Computed values

the reaction Ta(NH3)Br* → Ta(NH3)* + Br* on N-terminated ε-TaN(10-11) by r2SCAN+rVV10//rev-vdW-DF2 (remark: the same calculation in rev-vdW-DF2 missed its lab check) → activation barrier from the adsorbed reactant 0.32 eV
Pt adatom on free-standing monolayer InSe by HSE (remark: such sites, shapes and spins missed their lab check) → net spin moment (charge -1) 1 μB, distance from the Pt atom to its nearest neighbour, Se (charge -1) 2.41 Å, height of the Pt atom above the sheet's outer atomic plane (charge -1) 0.05 Å, Bader charge of the Pt atom (charge -1) -0.44 e
amorphous In-Ga mixed oxide with a molar In-to-Ga ratio of 3:1, O atom (bonded to 3 In and 1 Ga at 1.86 to 2.25 Å), defect-free, melt-quenched sample 4 by r2SCAN with semicore states (remark: such values missed their lab check; a learned potential made the glass) → quadrupole coupling C_Q of ¹⁷O 2.87 MHz
underdense amorphous InGaZnO$_{4}$ of density 5.24 g/cm³, In atom (bonded to 5 O; 3.88 Å from the defect) at interstitial H (charge -1; as H on metal; nearest metals Zn at 1.6 Å, Zn at 1.7 Å, In at 3.3 Å, Zn at 3.4 Å and Zn at 3.4 Å) by r²SCAN (remark: such values missed their lab check, which had only other elements; a learned potential made the glass; usually not the lowest form at this charge) → quadrupole coupling C_Q of ¹¹⁵In 144 MHz, field-gradient asymmetry η 0.53
gas-phase dissociation InH(NMe3) → InH + NMe3 by ωB97M-V//ωB97X-D3(BJ) (remark: not checked against measurements) → bond dissociation energy at 0 K 0.52 eV
the gas-phase ligand exchange MoO2Br2 + Al(N(CH3)2)3 → MoO2(N(CH3)2)Br + Al(N(CH3)2)2Br by PW6B95-D3(BJ)//ωB97X-D3(BJ) (remark: not checked against measurements) → reaction enthalpy at 298 K -66.0 kJ/mol
OH⁻-induced rupture of the Si–Cl bond of SiCl$_{2}$(OH)-Cl in aqueous media, with 3 extra explicit water molecules and 1 M etchant, via an associative route by B3LYP-D4/C-PCM (remark: this method missed its lab check) → Gibbs energy rise at 25 °C (between the two points that set ωB97M-V's barrier) 71.1 kJ/mol
H loss from SiHBr⁺ to give SiBr⁺ in the gas phase by ωB97M-V//ωB97X-D3(BJ) (remark: not checked against measurements) → dissociation energy at 0 K 1.21 eV
single Ta adatom on clean AlN(10$\bar{1}$0) by transition-state theory on rev-vdW-DF2 with r2SCAN+rVV10's prefactor (remark: the same calculation in r2SCAN+rVV10 missed its lab check on barriers; assumes that the spin changes freely along the path) → rate per path of hopping in the easiest direction (25 °C) 0.071 s⁻¹, rate per path of hopping in the easiest direction (100 °C) 43 s⁻¹, rate per path of hopping in the easiest direction (250 °C) 64000 s⁻¹, rate per path of hopping in the easiest direction (400 °C) 3.7e+06 s⁻¹
AlV$_{2}$C (P6$_{3}$/mmc), Si substitutional on C (Si$_{\mathrm{C}}$) by r²SCAN → magnetic moment of Si 0.0 μB, relaxation volume 13.3 Å³, shortest Si-V distance 2.20 Å
hydrogen-passivated Si$_{0.5}$Ge$_{0.5}$(100)-(2×1) surface with a single H on every dimer atom, reaction Ge-H* + AsH3 → Ge-AsH2* + H2, 1.22 nm² supercell by ωB97M-V//r2SCAN+rVV10 (remark: not checked against measurements; one random arrangement of the alloy) → reaction energy (from the separated reactants to the adsorbed products) -0.49 eV, reaction energy (from the separated reactants to the separated products) -0.44 eV, desorption energy of the gaseous product 0.05 eV
1st TS of Ge-Si scission in SiGe wet etching (etchant HF, water solvent, cluster model Ge(SiH$_{3}$)(OH)$_{2}$-SiH$_{3}$), 3 further explicit waters, etchant at 1 mol/L, associative path; at this point: Ge-F forms and 2 H transfers by ωB97M-V/SMD//B3LYP-D4 → Ge-Si Wiberg bond order (bond to the leaving group) 0.95, intrinsic atomic orbital charge on the central Ge 0.86 e, intrinsic atomic orbital charge on the leaving Si 0.44 e, Ge-F Wiberg bond order (forming bond) 0.12
bare Ru(0001) slab, reaction [I]* + Hf(NMe2)4 → NMe2* + [I]Hf(NMe2)3 (Hf(NMe2)4 = tetrakis(dimethylamido)hafnium) at a full inhibitor layer of iodoethane (bound by EtI → C2H4* + I* + ½ H2; 2.5 per nm²), 1.57 nm² supercell, gas pressure 10 Pa by transition-state theory on rev-vdW-DF2//r2SCAN+rVV10 (remark: not checked against measurements; from a constrained structure, not a true saddle; the products lie above the transition state; with estimated vibrations) → log10 of the net rate per site in s⁻¹, ignoring competing reactions (150 °C) -18.8, log10 of the net rate per site in s⁻¹, ignoring competing reactions (250 °C) -16.5, log10 of the net rate per site in s⁻¹, ignoring competing reactions (350 °C) -14.9
NiSi$_{2}$ (Fm$\bar{3}$m) by RPBE on rescaled r2SCAN geometries → bulk density of states at the Fermi level 0.300 states/(eV atom)
gas-phase reaction Rh(Me-amd)(cod) + NH3 → Rh(NH2)(cod) + HMe-amd, Me-amd: N,N'-dimethylacetamidinato, cod: 1,5-cyclooctadiene by CCSD(T)//PBE0-D3(BJ) (remark: not checked against measurements; the saddle lies below the separated products; the reactants first form a complex; the barrier from the reactants' complex may be much higher) → activation enthalpy at 298 K (one step, from separated reactants) 1.0 kJ/mol
bare C54-TiSi2(001), C atom (bonded to O, and to 2 Si and Ti of the surface) of intact adsorbed CO, coverage 0.64 per nm² by RPBE ΔSCF on r2SCAN+rVV10 geometries (remark: not checked against measurements; the thin slab distorts; the surface is metastable, as it has a lower form) → core-level C 1s binding-energy shift (relative to C bonded to O in gaseous CO, after adding the adsorbate-free surface's work function) -8.44 eV
amorphous In-Ga-Zn oxide (In:Ga:Zn = 4:2:3), Zn atom (bonded to 5 O; 3.08 Å from the defect) at an O vacancy holding one H (charge -1; as H on metal; the missing O was bonded to 2 In and 1 Zn; nearest metals In at 1.7 Å, In at 2.1 Å, Zn at 2.1 Å, In at 3.4 Å and In at 3.5 Å) by r²SCAN (remark: not checked against measurements; a learned potential made the glass; metals trap two of the electrons, and in HSE06 such forms are almost never as stable as charge +1; without the cell's charged background, about 0.2 eV higher per unit of positive charge; with the core hole its sign may differ) → initial-state Zn 1s binding-energy shift (relative to its element's mean in the defect-free film) -0.56 eV, initial-state Zn 1s binding-energy shift (relative to the same atom without the defect) 0.30 eV
single Mo adatom on the W_0.75Zr_0.25 top layer of W(110) by r2SCAN+rVV10 (remark: this method missed its lab check on metal adatoms; the added element's arrangement is assumed) → adsorption energy from the free atom (negative if bound) -5.235 eV
an isolated pair of neutral Li and Mn atoms, lowest electronic state found, spin-unrestricted by scalar-relativistic PBE0 (remark: unlike r2SCAN's) → net number of unpaired spins (2.4 Å apart) 6
Lu-doped antipolar orthorhombic Pbca HfO$_{2}$ with 12.5% Lu on the cation sites and 3.12% charge-compensating O vacancies on the O sites, zero stress, one Hf$_{28}$Lu$_{4}$O$_{62}$ special quasirandom structure (SQS) by HSE06 on r2SCAN+rVV10 geometries (remark: not checked against measurements) → energy relative to the polar Pca21 phase -2.5 meV per formula unit
Si(001)-(2×1), bare except at the reaction site, reaction SnH2* → Sn* + H2(g) (elimination from an adsorbed fragment; the group's H leaves with one of its own H atoms) bridging neighbouring atoms of two dimers in one row (Si and Si), 2.36 nm² surface cell by r2SCAN+rVV10 → H-H distance at the transition state (a bond that the reaction forms) 1.40 Å, Sn-H distance at the transition state (a bond that the reaction breaks, shorter of two) 1.78 Å, Sn-H distance at the transition state (a bond that the reaction breaks, longer of two) 1.92 Å, lower bound on the transition state's imaginary frequency 1213 cm-1
zinc-blende GaAs (F-43m), As on Ga's site next to C on As's site, charge -1, C3v symmetry, atom: the defect's C, with 3 Ga and 1 As as neighbours by r²SCAN (remark: the cell may be too small) → single-atom (Einstein) wavenumber (stiffest axis, with all other atoms held) 523 cm-1, single-atom (Einstein) wavenumber (middle axis, with all other atoms held) 523 cm-1, single-atom (Einstein) wavenumber (softest axis, with all other atoms held) 436 cm-1
amorphous SiO$_{2}$ surface bearing 4.1 OH groups per nm², (1-ethyl-1,4-cyclohexadiene)(ethylbenzene)ruthenium adsorbed on a full inhibitor layer of trimethoxy(propyl)silane (bound by Si(nPr)(OMe)3 + H* → SiC5H13O2* + CH4O; 2.8 per nm²), 1.45 nm² supercell, gas pressure 10 Pa by transition-state theory on optB88-vdW//r2SCAN+rVV10 (remark: not checked against measurements; crowded by its periodic images; one patch of a glass that a learned potential made; the slab has a lower form; with estimated vibrations) → log10 of the equilibrium fractional coverage by the intact molecule, ignoring reactions (250 °C) -7.3
dissociation of adsorbed CHC into adsorbed C2 and H on the Al/Ir-terminated IrAl(110) surface by RPBE//rev-vdW-DF2 → activation barrier from the adsorbed reactant 1.14 eV
isolated neutral H–Lu atom pair, lowest-energy electronic solution found, head-on encounter, energy as E$_{CM}$ by scalar-relativistic r2SCAN (remark: not checked against measurements) → distance of closest approach (at 1 eV) 1.251 Å, distance of closest approach (at 3 eV) 1.161 Å, distance of closest approach (at 10 eV) 0.977 Å, distance of closest approach (at 30 eV) 0.760 Å, distance of closest approach (at 100 eV) 0.537 Å, distance of closest approach (at 300 eV) 0.3634 Å
ordered Hf$_{0.5}$Zr$_{0.5}$O$_{2}$ (Cmmm), As substitutional on O (As$_{\mathrm{O}}$), Wyckoff site 4g with 1 Hf and 2 Zr neighbors at an average distance of 2.10 Å by DD-RSH-CAM (remark: this method missed its lab check) → transition level above valence band (+3/-1) 4.03 eV, transition level below conduction band (+3/-1) 2.43 eV
HfSiO$_{4}$ (I4$_{1}$/amd), C hopping between interstitial positions, path: the lowest for long-range travel along one line, charge -2 by HSE (remark: not checked against measurements) → migration barrier 1.42 eV
the gas-phase ligand exchange InCl3 + Al(C2H5)3 → In(C2H5)Cl2 + Al(C2H5)2Cl by ωB97X-D3(BJ) → transition-state entropy at 298 K and 1 bar (relative to the separated reactants, singlet path) -184.2 J/(mol K), zero-point contribution to the transition-state enthalpy (relative to the separated reactants, singlet path) 7.5 kJ/mol
gas-phase dissociative electron attachment e⁻ + CH2FCH=CH2 → allyl + F⁻, parent molecule: 3-fluoropropene, allyl: allyl radical by PBE0-D3(BJ)//ωB97X-D3(BJ) (remark: not checked against measurements) → thermochemical threshold energy at 0 K 0.78 eV
beta-Si$_{3}$N$_{4}$, H interstitial (H$_{\mathrm{i}}$), spin magnetic moments of 1 and 0 μB in charge states 0 and -1, respectively, metastable in charge state -1 by r²SCAN (remark: one charge is never the lowest (negative U); such values missed their lab check) → relaxation energy (charge 0, from the geometry of charge -1) 1.91 eV, relaxation energy (charge -1, from the geometry of charge 0) 1.56 eV
[Sb(NH$_{2}$OH)(OH)$_{3}$] in water, seesaw, singlet, ligand bound by 1 amine N, protonated at O on N; ligand, in any protonation state: hydroxylamine by B3LYP-D4/C-PCM with no outer waters → O-H bond length of the most positive H 0.972 Å, zero-point energy 212.1 kJ/mol, coordination number of Sb 4
the gas-phase dissociative ionization e⁻ + GaCl2(NMe2) → GaCl2⁺ + NMe2 + 2 e⁻ by B2GP-PLYP-D3(BJ)//ωB97X-D3(BJ) (remark: not checked against measurements) → thermochemical threshold energy at 0 K 11.35 eV